Calculated properties

PBEsol run on CaLaS2 [P4/mmm] (remark: without LO-TO splitting) finished: top zone-centre optical mode = 277 1/cm
LAK run on gallane (GaH3) [Immm], same cell size and shape as AlH3 finished: D(E) averaged from about 0.2 eV below to about 0.2 eV above E_F = 0.063 states/eV per atom
r²SCAN run on SrSn4Se5 [Immm] finished: average electron effective mass = 0.15 m_e
M06-SX run on ordered Sc0.5In0.5N [P4mm] finished: computed bandgap energy = 1.75 eV
r2SCAN+D3(BJ)-ATM run on Ca2MgN2 [C2/m], +0.5% biaxial strain parallel to (001) finished: energy relative to the unstrained structure = 0.430 meV atom⁻¹, average of the two in-plane principal stresses (tension taken as positive) = 0.800 GPa
PBEsol+SOC run on Ta2V3Mn [R-3m] finished: D(E) averaged from about 0.2 eV below to about 0.2 eV above E_F = 0.495 states/eV per atom
HSE06 run on Ta6CN2 [P-31m] finished: bulk modulus = 303 GPa
PBEsol+SOC run on RuIr2 [P-3m1] finished: D(E) averaged from about 0.2 eV below to about 0.2 eV above E_F = 0.926 states/eV per atom
PBEsol run on ZrIr2Zn [P4/mmm] finished: C33 = 311.3 GPa, C44 = 99.95 GPa, polarization-averaged intraband plasma energy = 4.036 eV, intraband plasma frequency ω_p (E ∥ ab) = 3.819 eV, Drude plasma energy ħω_p along the c axis = 4.438 eV, directionally averaged resistivity–mean free path product = 21.30 10⁻¹⁶ Ω m²
r²SCAN run on Cd2Zn3S2Se3 [Imm2], -0.75% uniaxial strain along [010] finished: V/N = 23.6 Å³ per atom
r²SCAN run on TaCoSi [F-43m] finished: average electron effective mass = 1.51 m_e
PBEsol run on MgCdO2 [R3m] finished: isotropic shear modulus μ (Hill approximation) = 28.39 GPa, VRH Young's modulus = 78.29 GPa, energy difference ΔE with respect to the R-3m phase = 82.16 meV atom⁻¹, ν_H = 0.379, polycrystalline P-wave velocity = 5.376 km s⁻¹
GW (G0W0@HSE06) run on MoF2Cl2 [P2/c], 4.5 GPa finished: computed bandgap energy = 2.78 eV
PBEsol run on K2H2Te [C2/c] (remark: doubtful) finished: hole effective mass (harmonic mean over directions) = 3.227 m_e
LDA run on RuNi2Cu [P-6m2], +1% biaxial (11-20) strain at constant perpendicular cell length finished: computed bandgap energy = 0.00 eV
r2SCAN-L run on NbRhCu4 [F-43m], at 3 GPa finished: V/N = 12.7 Å³ per atom